First-principles data

## amorphous InGaZnO4 (cooled at 270 K/ps), Zn atom (bonded to 4 O at 1.93 to 2.04 Å), defect-free, quenched sample 2
r2SCAN meta-GGA results
remark: such values missed their lab check; a learned potential made the glass
quadrupole coupling C_Q of ⁶⁷Zn: -21.5 MHz
field-gradient asymmetry η: 0.66